Calculated properties

molybdenum monoboride [Fm3̄m] by r2SCAN → volumetric mass density 8.06 g/cc, formation energy ΔEcp relative to the most competing phases 279 meV/atom, atomisation energy per atom 6.16 eV per atom, electronic density of states at the Fermi level N(EF) 0.46 per eV per atom; vs experiment: MoB (α, tetragonal, I41/amd): density = 8.77 g/cm³
ZnHf2O5 [Cmcm] by r2SCAN → volumetric mass density 7.81 g/cc, formation energy ΔEcp relative to the most competing phases 84 meV/atom, atomisation energy per atom 6.73 eV per atom